First-principles data

the second intermediate in the aqueous cleavage of the Si-Ge bond of Si(GeH3)(OH)F-GeH3 (a cluster model of SiGe) by HF (3 further explicit waters, etchant at 1 mol/L, associative path; at this point: with the bond broken and a new group on the center) was studied in ωB97M-V/SMD//B3LYP-D4, where its charge of the central Si in Knizia's intrinsic atomic orbital scheme equals 1.65 e and its leaving-germanium IAO charge equals -0.30 e.